DFT results

| Crystal | Case | Theory | Remark | Zinc-67 quadrupolar coupling C_Q [MHz] |
|---|---|---|---|---|
| non-crystalline InGaZnO4 formed by cooling at 3 kelvin per picosecond | Zn atom (bonded to 4 O and 1 H; to 4 O without the defect; 1.69 Å from the defect) at interstitial H (charge -1; as H on metal; nearest metals Zn at 1.6 Å, Zn at 1.7 Å, Ga at 2.7 Å, In at 2.9 Å and In at 3.3 Å) | HSE06 on r2SCAN geometries | such values missed their lab check; a learned potential made the glass; usually not the lowest form at this charge | 20.1 |